hexagonal PbTi4SiC2 in P-6m2, no. 187 was studied in HSE12s (remark: without LO-TO splitting), where its highest optical phonon frequency at Γ equals 640 cm^-1.
Within MACE-MPA-0 (machine-learned potential), orthorhombic Yb-Ag-Au-In compound Yb2AgAuIn4 in Amm2, no. 38 (+3% strain along the [010] axis, no transverse cell relaxation) is found to have a strain energy per atom of 5.438 meV atom⁻¹ and a uniaxial stress σ (positive in tension) of 2.339 GPa.